Simulation summary

* monoclinic (P21/c) Hf0.25Zr0.75O2 with Ba on 3.12% of the cation sites and compensating vacancies on 1.56% of the O sites, stress-free, one quasi-random Zr24Hf7BaO63 cell: r2SCAN+rVV10 mean Born effective charge of Ba 2.90 e, mean Born effective charge of Zr 5.25 e, mean Born effective charge of Hf 5.22 e, mean Born effective charge of O -2.63 e
* HfO2 (polar orthorhombic, No. 29) doped with Ba and W on 6.25% and 6.25% of the cation sites respectively, zero external stress, random alloy modelled by one Hf28Ba2W2O64 SQS: r2SCAN+rVV10 mean Born effective charge of Ba 2.92 e, mean Born effective charge of Hf 5.25 e, mean Born effective charge of W 6.59 e, mean Born effective charge of O -2.59 e